Simulation summary

Within r2SCAN, an extra Na atom in amorphous Al2SiO5 (charge +1, mean over cells) (remark: a learned potential made the glass) is found to have a Bader charge of Na at the highest-energy point of the migration path of 0.88 e, a net spin moment at the migration saddle point of 0 Bohr magnetons, a first-neighbor distance of Na at the saddle point for migration of 2.12 Å and a network deformation energy of the glass in the activated state of the diffusion hop of 0.79 eV. an extra Na atom in phosphosilicate glass with one P to eight Si (charge +1, mean over cells) was studied in r2SCAN (remark: the glass is a bond-switching model), where its Bader charge of Na at the highest-energy point of the migration path equals 0.93 e, its net spin moment at the migration saddle point equals 0 Bohr magnetons, its first-neighbor distance of Na at the saddle point for migration equals 2.35 Å and its network deformation energy of the glass in the activated state of the diffusion hop equals 0.37 eV. an added Na atom in a-Ti42C17N41 (optimized from starting points in the largest free-volume pockets, avg. over sites) was studied in r2SCAN (remark: a learned potential made the glass), where its Bader charge of Na at its equilibrium site equals 0.82 e, its volume assigned to sodium at rest by Bader partitioning of the charge density equals 7.3 Å3, its atomic magnetic moment of Na at a local energy minimum equals 0.0 Bohr magnetons and its nearest-neighbor distance of Na in the relaxed structure equals 2.24 Å. one Na atom on free-standing monolayer InSe with one Se vacancy in the upper face (where it lands from above) was studied in r²SCAN+rVV10, where its Na Bader charge equals 0.89 e, its m_Hirshfeld(Na) equals 0.01 Bohr magnetons, its N↑ − N↓ equals 1 Bohr magnetons and its minimum Na–Se separation equals 2.81 Å. Within r2SCAN, an extra Na atom in amorphous MgAl2O4 (charge +1, mean over cells) (remark: a learned potential made the glass) is found to have a Bader charge of Na at the highest-energy point of the migration path of 0.84 e, a net spin moment at the migration saddle point of 0 Bohr magnetons, a first-neighbor distance of Na at the saddle point for migration of 2.07 Å and a network deformation energy of the glass in the activated state of the diffusion hop of 1.81 eV. an added Na atom in a-WN (optimized from starting points in the largest free-volume pockets, avg. over sites) was studied in r2SCAN (remark: a learned potential made the glass), where its Bader charge of Na at the saddle point of the lowest-barrier hop equals 0.81 e, its Bader atomic volume of Na at the saddle point of the lowest-barrier jump equals 6.4 Å3, its magnetic moment of Na at the easiest hop's saddle equals 0.0 Bohr magnetons and its distance between Na and the closest neighboring atom at the saddle point of the lowest-barrier jump equals 2.07 Å. one Na atom on defect-free freestanding single-layer 1T-TiS2 (in its adsorbed configuration) was studied in r²SCAN+rVV10, where its Na Bader charge equals 0.90 e, its m_Hirshfeld(Na) equals 0.00 Bohr magnetons, its N↑ − N↓ equals 0 Bohr magnetons and its minimum Na–S separation equals 2.73 Å. Within r2SCAN, vacancy-mediated migration of Na in NiAl (Pm-3m) (on the Al sublattice, in a pair with one Al vacancy) is found to have a Bader charge of Na in the lowest-energy configuration of 0.74 e, a magnetic moment of the sodium atom in the minimum-energy configuration of 0.0 Bohr magnetons, a ground-state relaxation volume of -1.1 Å3, a shortest Na–Ni interatomic distance in the most stable configuration of 2.58 Å and a shortest Na–Al interatomic distance in the most stable configuration of 2.78 Å. Within r2SCAN, an added Na atom in a-Al3O3N (charge state q = +1, arithmetic mean over cells) (remark: a learned potential made the glass) is found to have a Bader charge of Na at the highest-energy point of the migration path of 0.84 e, a net spin moment at the migration saddle point of 0 Bohr magnetons, a first-neighbor distance of Na at the saddle point for migration of 2.09 Å and a network deformation energy of the glass in the activated state of the diffusion hop of 2.31 eV. Within r2SCAN, Na interstitial at the (111) coherent twin boundary in C (Fd-3m) (charge state +1) is found to have a Bader charge on Na at the most stable fault site of 0.75 e, a dNN(Na), lowest-energy fault site of 1.799 Å, a Q_Bader(Na), far from the fault of 0.74 e and a shortest bond length of Na in the bulk-like region away from the fault of 1.731 Å. Within r2SCAN, Na at an Ti site in a-TiN (average over sites) (remark: a learned potential made the glass) is found to have a Na Bader charge of 0.82 e, a volume assigned to sodium by Bader partitioning of the charge density of 7.0 Å3, a local magnetic moment of Na of 0.0 Bohr magnetons and a distance from Na to its nearest neighbor of 2.19 Å. Within r²SCAN (VASP), Na interstitial at the (111) intrinsic stacking fault in SiC (F-43m) (charge state +1) is found to have a Bader charge on Na at the most stable fault site of 0.7 e, a closest sodium–carbon contact at the energetically preferred site inside the fault of 2.089 Å, a Q_Bader(Na), far from the fault of 0.7 e and a smallest sodium–carbon separation well away from the fault of 1.988 Å. an added Na atom in a-Si2N2O (q = +1, ensemble mean over amorphous models, lowest-energy site in each) was studied in r2SCAN (remark: a learned potential made the glass; the guest binds to a flaw of the glass in some cells), where its Na Bader charge equals 0.90 e and its N↑ − N↓ equals 0 Bohr magnetons. Within r²SCAN (VASP), Na interstitial at the (111) intrinsic stacking fault in AlP (F-43m) (charge state +1) is found to have a Bader charge on Na at the most stable fault site of 0.8 e, a closest sodium–phosphorus contact at the energetically preferred site inside the fault of 2.613 Å, a Q_Bader(Na), far from the fault of 0.8 e and a smallest sodium–aluminum separation well away from the fault of 2.578 Å. single Na atom on S-deficient freestanding monolayer GaS, one S atom removed from the top surface (adsorbed state for incidence from below) was studied in r²SCAN+rVV10, where its Na Bader charge equals 0.90 e, its m_Hirshfeld(Na) equals 0.00 Bohr magnetons, its N↑ − N↓ equals 1 Bohr magnetons and its minimum Na–S separation equals 2.76 Å. one Na atom on free-standing monolayer 1T-PtSe2 with one Se vacancy in the upper face (where it lands from below) was studied in r²SCAN+rVV10, where its Na Bader charge equals 0.89 e, its m_Hirshfeld(Na) equals 0.00 Bohr magnetons, its N↑ − N↓ equals 1 Bohr magnetons, its minimum Na–Se separation equals 2.87 Å and its minimum Na–Pt separation equals 3.14 Å.